We ran r2SCAN+rVV10 on the band of the O-H stretch of OH bonded to Si (one mode per cell) at the reacting site before the step O-SiMe3* + GaMe3 → O-GaMe2* + SiMe4 (earlier: SiMe3(NMe2) binds at O-H and loses NMe2 as HNMe2) on hydroxylated α-cristobalite SiO$_{2}$(101) (single silanols, 4.9 OH/nm²) (slab model with a cell area of 1.6 nm²) (remark: not checked against measurements) and found that its out-of-plane IR intensity per cell is 31 km/mol.